Computed values

Compound; Symmetry; System; Theory; Result
ordered Ba0.75Sr0.25Te; Cmmm, no. 65; T = 300 K; r2SCAN+rVV10; "median free path (heat carriers) 32 nm; median speed (heat carriers) 1.6 km/s; median lifetime (heat carriers) 17 ps"
beta-Li3TaO4; C2/c, no. 15; -; DFT-r2SCAN; "rms displacement along one axis at 0 K (Li) 0.088 Å; rms displacement along one axis at 0 K (Ta) 0.028 Å; rms displacement along one axis at 0 K (O) 0.054 Å"
Ba8V7O22; C2/m; -; r2SCAN+U; "mean phonon frequency (Ba) 98 cm-1; mean phonon frequency (V) 350 cm-1; mean phonon frequency (O) 382 cm-1"
gold vanadium oxide (AuV3O9); C2/c, no. 15; -; DFT-r2SCAN; "electronic permittivity 4.48; ionic permittivity 3.50; refractive index 2.12; birefringence 0.252; reflectance below the gap 0.128; electronic polarisability 27.5 Å³ per formula unit"
calcium oxide (CaO2); C2/c, no. 15; free carriers (electrons); r2SCAN + SOC; "Seebeck coefficient at 300 K (doping 1e+18 per cm³) -775 μV/K; Seebeck coefficient at 300 K (doping 1e+19 per cm³) -577 μV/K; Seebeck coefficient at 300 K (doping 1e+20 per cm³) -379 μV/K; Seebeck coefficient at 300 K (doping 1e+21 per cm³) -186 μV/K"
indium niobium oxide (InNbO4); Pnc2, no. 30; hole carriers; r2SCAN + SOC; "highest power factor over relaxation time (300 K) 16 ×10¹⁰ W/(m K² s); highest power factor over relaxation time (600 K) 28 ×10¹⁰ W/(m K² s); highest power factor over relaxation time (900 K) 34 ×10¹⁰ W/(m K² s)"
Nb4AlC3 MAX phase; -; -; HSE06 + SOC; "undoped Seebeck coefficient (a, 300 K) -12 μV/K; undoped Seebeck coefficient (a, 600 K) -24 μV/K; undoped Seebeck coefficient (a, 900 K) -34 μV/K"
zinc vanadium nitride (Zn2VN3); Cmc21, no. 36; free carriers (electrons); r2SCAN + SOC; "Seebeck coefficient at 600 K (doping 1e+18 per cm³) -564 μV/K; Seebeck coefficient at 600 K (doping 1e+19 per cm³) -367 μV/K; Seebeck coefficient at 600 K (doping 1e+20 per cm³) -182 μV/K; Seebeck coefficient at 600 K (doping 1e+21 per cm³) -59 μV/K"